Computed values

| formula | case | method | remark | IP [eV] |
|---|---|---|---|---|
| SnSe | sheet, +6% biaxial strain in its plane | WC | - | 4.97 |
| USbAsO6 | sheet, +3% biaxial strain in its plane | HISS | doubtful | 7.46 |
| ordered SnSe0.5Te0.5 | two-dimensional (2D) nanosheet | rMS-RPBEl | - | 3.87 |
| InGaSSe | two-dimensional (2D) nanosheet, +1.5% biaxial strain in its plane | DFT-PBEsol | - | 5.50 |